Computed values

Calculations on RbYCo2Cl8 (space group C2/m) with hybrid DFT (HSE06) yield a computed band-gap energy of 4.37 eV.
With DFT (r2SCAN), we obtain for Al₁₂Ir₇La₂ (space group P-6) a computed band-gap energy of 0.00 eV.
With hybrid DFT (HSE06), we obtain for Ba2CeFeO6 (space group Fm-3m) a computed band-gap energy of 0.00 eV.
With r²SCAN+U, we obtain for VC₂O₆ (space group C2/c) a computed band-gap energy of 0.89 eV.
With hybrid DFT (HSE06), we obtain for FeNb3Se10 (space group Pm) a computed band-gap energy of 0.00 eV.
With hybrid DFT (HSE06), we obtain for YbCs₂P₂O₇ (space group Cm) a computed band-gap energy of 2.33 eV.
Calculations on Rb2YbNb2O7 (space group I4/mmm) with hybrid DFT (HSE06) yield a computed band-gap energy of 0.15 eV.
Calculations on CoSnF6 (space group R-3) with GW (G0W0@r²SCAN) yield a computed band-gap energy of 5.52 eV.
Calculations on MnZnMgF₆ (space group P-31c) with hybrid DFT (HSE06) yield a computed band-gap energy of 5.28 eV.
With hybrid DFT (HSE06), we obtain for NpPa₂Na₃Se₆ (space group C2/m) a computed band-gap energy of 0.25 eV.
Calculations on Ga₂GeSe₄ (space group Cccm) with hybrid DFT (HSE06) yield a computed band-gap energy of 2.06 eV.
With hybrid DFT (HSE06), we obtain for TlYC₂O₆ (space group C2/c) a computed band-gap energy of 5.71 eV.
Calculations on Ag3SeF (space group P21/c) with hybrid DFT (HSE06) yield a computed band-gap energy of 0.68 eV.
Calculations on Cs2ZnCoO4 (space group Fddd) with hybrid DFT (HSE06) yield a computed band-gap energy of 3.00 eV.
Calculations on Ga₂Rh₄NiY (space group P4/mmm) with DFT (r2SCAN) yield a computed band-gap energy of 0.00 eV.
With r²SCAN+rVV10, we obtain for MnBiSe₃ (space group P2₁/m) a computed band-gap energy of 0.00 eV.